crystal; space group; method; remark; result
RbLaMgBr6; P-31c; hybrid DFT (HSE06); -; computed band gap 5.5 eV
LuRu4B4; I41/acd; DFT (r2SCAN); -; "mean Bader basin volume (Lu) 12.9 Å³; mean Bader basin volume (Ru) 14.6 Å³; mean Bader basin volume (B) 7.8 Å³"
Sr4AsCl5; C2/m; r2SCAN+rVV10; -; "electron mass (along c) 0.67 m_e; electron mass (along b) 0.73 m_e; electron mass (normal to the bc plane) 8.3 m_e"
bikitaite (Li2Al2Si4O11(OH)2·H2O); P1; DFT (r2SCAN); -; "elastic constant (C44) 43.2 GPa; elastic constant (C55) 42.0 GPa; elastic constant (C66) 19.8 GPa; elastic constant (C14) -2.9 GPa; elastic constant (C15) -0.8 GPa; elastic constant (C16) -6.0 GPa"
BaPdAl; P213; DFT (r2SCAN); -; "quadrupole coupling size (Pd) 180 MHz; highest NQR line (Pd) 54.1 MHz; field gradient Vzz (Al) 3.31 ×10²¹ V/m²; field gradient's asymmetry (Al) 0.00; quadrupole coupling size (Al) 11.7 MHz; highest NQR line (Al) 3.52 MHz"
La6CuAu5; Immm; DFT (r2SCAN); -; "reflectance (450 nm) 45 %; reflectance (550 nm) 69 %; reflectance (633 nm) 57 %; reflectance (650 nm) 56 %"
RbTl3Cr2Cl9; P-3m1; r2SCAN+U+rVV10; -; "other spins edge below the valence band top 2.13 eV; other spins edge above the conduction band bottom 1.74 eV"
Ca6RhSb2; P-62m; r2SCAN+rVV10; -; "electrons per atom (filled shells, Rh 4d) 9.0; band centre from the Fermi level (filled shells, Rh 4d) -1.83 eV; electrons per atom (filled shells, Sb 5s) 1.8; band centre from the Fermi level (filled shells, Sb 5s) -9.47 eV; electrons per atom (filled shells, Sb 5p) 4.9; band centre from the Fermi level (filled shells, Sb 5p) -2.61 eV"
YNiSb; P63mc; DFT (r2SCAN); -; "states at the Fermi level per eV per atom of its element (Y 4d) 0.12; states at the Fermi level per eV per atom of its element (Ni 3d) 0.079; states at the Fermi level per eV per atom of its element (Sb 5s) 0.003; states at the Fermi level per eV per atom of its element (Sb 5p) 0.060"
Nd3B2N4; Immm; DFT (r2SCAN); -; "nearest neighbours (B–N) 1.47 Å; nearest neighbours (Nd–N) 2.48 Å"
Rb2TcCl4F2; C2/m; r2SCAN+rVV10; -; volume 23 Å³ per atom
RbHoSeS; R3m; r2SCAN+rVV10; 4f levels left out; "energy above hull 5 meV/atom; density 5.34 g/cm³"